## bare TiN(100) vs. a-SiO2, σ(OH) = 4.1 nm⁻², initial uptake of bis(cyclopentadienyl)ruthenium after the inhibitor butylphosphonic acid (100 Pa; a layer with a one-molecule gap in each cell wherever it stays), precursor pressure of 10 Pa
transition-state theory on r²SCAN+rVV10 (no better than guessing on published processes) results
remark: this method missed its lab check on sticking probabilities; first steps on ideal surfaces, not a film's selectivity; one patch of a glass that a learned potential made; the slab has a lower form; this approach missed its lab check on selectivity; uptake on TiN(100) may be too low
log₁₀ of the uptake selectivity ratio, TiN(100) over SiO2, at 150 °C: -10.3
log₁₀ of the uptake selectivity ratio, TiN(100) over SiO2, at 250 °C: -8.1
log₁₀ of the uptake selectivity ratio, TiN(100) over SiO2, at 350 °C: -6.6